Calculated properties

Task: estimate the HSEsol result for Ag3P6Sn5 (space group I-43m).
Answer: calculated smallest direct gap 0.92 eV, calculated Eg (with SOC) 0.88 eV, density ρ 5.84 g/cm^3 and formation energy ΔEcp relative to the most competing phases 32 meV atom⁻¹

Q: What does r2SCAN give for Ag2HO4P (space group Pmn21)?
A: The formation energy per atom is -1.30 eV atom⁻¹.

Task: estimate the DD-RSH-CAM with spin-orbit coupling result for ordered Ge0.25Si0.75C (space group I-42m).
Answer: calculated DD-RSH-CAM direct–fundamental gap difference Eg,dir − Eg 0.04 eV

Q: What does HSE06 give for Be6GeO8 (space group I-42m)?
A: The calculated smallest direct gap is 6.88 eV.